Compound, Functional, Newly formed Ti–N bond distance in product 1 [Å], "Ti-N Mayer BO (bond formed, product 1)", First product's Hirshfeld charge on titanium [e], "H-C distance (new bond, second product) [Å]", Mayer bond order (MBO) of the newly formed H–C bond in the second product
gas-phase protolytic ligand exchange between Ti(CH3)Cl3 and (CH3)3CNH2 forming Ti((CH3)3CNH)Cl3 and CH4, ωB97X-D3(BJ), 1.82, 1.28, 0.44, 1.10, 1.00